compound & symmetry & case & theory & lowest optical phonon at the zone centre (negative if imaginary) [cm⁻¹] \\
\hline
Zn$_{5}$CdMg$_{2}$O$_{8}$ & No. 8 & - & MACE-MPA-0 (machine-learned potential) & 53.90 \\
ZnCdSSe & No. 156 & same cell size and shape as HgZnSSe & DFT (PBEsol) & 28.21 \\
C2 Tl1 V1 & R3m, rhombohedral & - & PET-OMat-S (machine-learned potential) & 99.30 \\
CuLiFBr & No. 160 & - & PET-MAD-S 1.6 (machine-learned potential) & 63.78 \\
TiNb$_{3}$O$_{8}$ & No. 12 & - & MACE-MPA-0 (machine-learned potential) & -153.0 \\
CaHfO2S & P4/mmm & at 6 GPa & DFT (PBE) & -219.9 \\
ScBN$_{2}$ & No. 160 & - & PET-MAD-S 1.6 (machine-learned potential) & 46.25 \\
SbIn$_{3}$O$_{6}$ & No. 146 & - & SevenNet-0 (machine-learned potential) & 108.2 \\
Sn$_{2}$SSe & No. 166 & ε$_{biax}$ = -3% in the (10-10) plane & PET-OMAD-S (machine-learned potential) & -31.36 \\
VTaHfC$_{2}$ & No. 160 & - & PET-OMat-S (machine-learned potential) & 104.7 \\
Ba2ZnTeO6 & Fm-3m & +2% biaxial strain in the (001) plane, other dimensions held & PET-OMAD-S (machine-learned potential) & 32.05 \\
Al$_{8}$NiLa$_{2}$ & No. 123 & - & MACE-MPA-0 (machine-learned potential) & 62.83 \\